According to PBE, Lu₃ScS₄ (Pm3̄m) has an electronic DOS in a window of about ±0.4 eV centered on the Fermi energy of 0.490 states/eV per atom. According to r2SCAN, a nickel-for-iron substitution in MnFe₂Co (P2/m) (25% Ni substitution) has an electronic DOS in a window of about ±0.4 eV centered on the Fermi energy of 0.572 states/eV per atom, a spin polarisation near the Fermi level of -45.42 %, a total spin moment per cell of 19.56 μB and a largest local magnetic moment (spin contribution) of 3.325 μB. At the rVV10 level, Ta₃HfTi₄Si₈ (Pmm2) shows an electronic DOS in a window of about ±0.4 eV centered on the Fermi energy of 0.597 states/eV per atom. According to PBEsol, a silver-for-platinum substitution in L11 PtCu (6.25% Ag substitution) has an electronic DOS in a window of about ±0.4 eV centered on the Fermi energy of 0.492 states/eV per atom. At the BLYP level, an antimony-for-silicon substitution (next to 4 Al, 2 In and 3 Mg) in MgInAl₂Si₂ (Pmn2₁) (1 of 8 replaced) shows an electronic DOS in a window of about ±0.4 eV centered on the Fermi energy of 0.332 states/eV per atom. At the LDA level, a neutral vacancy on the antimony sublattice in SbAs (R3m) (32-atom simulation cell) shows an electronic DOS in a window of about ±0.4 eV centered on the Fermi energy of 0.305 states/eV per atom. According to r2SCAN, WMo₂ (P3̄m1) has an electronic DOS in a window of about ±0.4 eV centered on the Fermi energy of 0.564 states/eV per atom. At the TPSS level, a neutral Ge interstitial in GeAs (I4mm) (32-atom cell) shows an electronic DOS in a window of about ±0.4 eV centered on the Fermi energy of 0.299 states/eV per atom. At the PBE level, a neutral vacancy on the copper sublattice in Mo₂CuAl₅ (P4/mmm) (32-atom simulation cell) shows an electronic DOS in a window of about ±0.4 eV centered on the Fermi energy of 0.220 states/eV per atom. According to r2SCAN, an arsenic-for-sulfur substitution (site 1 of 5) in Nb₂W₂S₅Se₃ (P3m1) (1 of 15 replaced) has an electronic DOS in a window of about ±0.4 eV centered on the Fermi energy of 0.369 states/eV per atom. According to PBEsol, Sn substituting for Sb in Na6HgSb (P-6m2) (1 in 6) has an electronic DOS in a window of about ±0.4 eV centered on the Fermi energy of 0.362 states/eV per atom. According to PBEsol, a neutral vacancy on the rubidium sublattice in RbWN₂F (P4/mmm) (30-atom simulation cell) (remark: doubtful: the average over energy may be far from the value at the Fermi level itself, and can even change the other way) has an electronic DOS in a window of about ±0.4 eV centered on the Fermi energy of 0.363 states/eV per atom. According to r2SCAN, a two-dimensional structure of TaMoSe₄ has an electronic DOS in a window of about ±0.4 eV centered on the Fermi energy of 0.496 states/eV per atom. At the r2SCAN+rVV10 level, a nickel-for-zinc substitution in Zn₂Al₅ (C2/m) (1 of 10 replaced) shows an electronic DOS in a window of about ±0.4 eV centered on the Fermi energy of 0.349 states/eV per atom. At the rev-vdW-DF2 level, Hf₄ZrCN₄ (Imm2) shows an electronic DOS in a window of about ±0.4 eV centered on the Fermi energy of 0.279 states/eV per atom and a ΔE_mix vs. Immm Hf₄ZrN₅ and Immm Hf₄ZrC₅ of -25.62 meV/atom. According to optB88-vdW, a zirconium-for-niobium substitution (site 1 of 3) in HfTa₂Nb₃N₆ (Pm) (1 of 6 replaced) has an electronic DOS in a window of about ±0.4 eV centered on the Fermi energy of 0.298 states/eV per atom. According to optB88-vdW, PtCu3Al6 (P3m1) has an electronic DOS in a window of about ±0.4 eV centered on the Fermi energy of 0.261 states/eV per atom. At the rev-vdW-DF2 level, Mo₂ReS₆ (Cm) (remark: doubtful) shows an electronic DOS in a window of about ±0.4 eV centered on the Fermi energy of 0.417 states/eV per atom. At the PBE+D3(BJ) level, a neutral hydrogen interstitial in HfTaS₃Se (P3m1) (24-atom simulation cell) shows an electronic DOS in a window of about ±0.4 eV centered on the Fermi energy of 0.317 states/eV per atom. At the PBEsol level, a zinc-for-aluminum substitution in Ni₂GaAl (Fm3̄m) (1 of 8 replaced) shows an electronic DOS in a window of about ±0.4 eV centered on the Fermi energy of 0.462 states/eV per atom. According to r2SCAN, rock-salt HfN (Fm-3m) has an electronic DOS in a window of about ±0.4 eV centered on the Fermi energy of 0.284 states/eV per atom. At the PBE level, a neutral B interstitial in ZrTi3Si4 (Pm) (32-atom cell) (remark: doubtful: the average over energy may be far from the value at the Fermi level itself, and can even change the other way) shows an electronic DOS in a window of about ±0.4 eV centered on the Fermi energy of 0.420 states/eV per atom. At the PBE+D3(BJ) level, Au₂Tl₃Ga (Fmm2) shows an electronic DOS in a window of about ±0.4 eV centered on the Fermi energy of 0.416 states/eV per atom. According to PBEsol, TiGeSb (P4/nmm) has an electronic DOS in a window of about ±0.4 eV centered on the Fermi energy of 0.454 states/eV per atom.